Simulation summary

tetragonal rutile SnO2, magnesium atom occupying a tin lattice site, spin-polarized, total moment 1 μB at charge state -1 and 0 μB at charge state -2 by DFT (r2SCAN) (remark: from an extrapolated curve; such values missed their lab check) => lattice relaxation energy in charge state -1, starting from the relaxed structure of charge state -2 0.38 eV, dimensionless Huang–Rhys coupling constant S for the defect relaxing in charge state -1 from its charge -2 geometry 6.4
reactant complex (RC) for the ligand-exchange reaction NbH2Cl3 + BH3 → NbH3Cl2 + BH2Cl in the gas phase, S = 0 by ωB97X-D3(BJ) => entropy with respect to the infinitely separated reactants (298 K, 1 bar) -171.4 J/(mol K), Nb···B separation in the additional bonding contact between the reactants 2.20 Å, MBO(Nb–B) for the additional bond between reactants 1 and 2 0.70, Nb···H separation in the additional bonding contact between the reactants 2.10 Å, MBO(Nb–H) for the additional bond between reactants 1 and 2 0.23, H···B separation in the additional bonding contact between the reactants 1.27 Å
bixbyite Y2O3, nitrogen atom occupying an oxygen lattice site adjacent to a silicon atom occupying an yttrium lattice site, charge +3, C1 symmetry, local vibrational mode: the highest of 5, mainly a stretch of O-N by DFT (r2SCAN) => fraction of the mode's kinetic energy localized on the defect's N atom 0.52, fractional contribution to the kinetic energy of the mode from one oxygen atom located 1.40 Å from the defect nitrogen 0.46, displacement angle θ relative to ⟨111⟩ (defect N) 16 °
Al(CH3)2Cl2 adsorbed on Al-terminated Ni2Al3(10-11) by RPBE//rev-vdW-DF2 (remark: the same calculation in rev-vdW-DF2 missed its lab check) => E_f (vs. Al(s), CH4(g), HCl(g), H2(g)) -2.22 eV